{"compound": "NaCl-type ruthenium monohydride", "method": "BLYP", "calculated band gap [eV]": 0.00}
{"compound": "KTlHgSnTe4", "space_group": "I222", "method": "LDA", "calculated band gap [eV]": 0.60}
{"compound": "(100) intermetallic CaAuAl surface", "space_group": "P4/nmm, No. 129", "system": "t_film = 10.7 Å", "method": "MS-B86bl", "calculated band gap [eV]": 0.00}
{"compound": "KCrS2", "space_group": "P-3m1", "system": "(10-10) surface, 6.2 Å film", "method": "HSE12", "calculated band gap [eV]": 1.84}
{"compound": "(0001) intermetallic VRh3 surface", "space_group": "P6_3/mmc, No. 194", "system": "t_film = 6.4 Å", "method": "HSE12", "calculated band gap [eV]": 0.00}
{"compound": "(110) intermetallic TiIr8 surface", "space_group": "I4/mmm, No. 139", "system": "t_film = 11.5 Å", "method": "LDA", "calculated band gap [eV]": 0.00}
{"compound": "SrTiF6", "system": "(110) film, about 9 Å thick (on the ordered crystal's own axes), with H for the outermost F", "method": "HSE", "calculated band gap [eV]": 0.97}
{"compound": "potassium zinc arsenide (K4ZnAs2)", "space_group": "R-3m, No. 166", "method": "GGA-PBEsol", "calculated band gap [eV]": 0.75}